According to a mean-field microkinetic model on r2SCAN+rVV10//rev-vdW-DF2 (worse than guessing on published processes), thermal atomic layer deposition of rhodium on Rh(100) from cyclopentadienylbis(ethylene)rhodium(I) with H$_{2}$O as the co-reactant (doses: 10 Pa for 2 s then 100 Pa for 10 s, with 5 s purges) (remark: this model missed its lab check; the precursor already loosens a ligand as it lands; the model has no sink for the precursor's carbon, so any that stays limits growth; saturation is unsure, as dense layers rebuild the surface) has a lowest temperature of the ALD window (scanned from 50 to 400 °C) of 250 °C.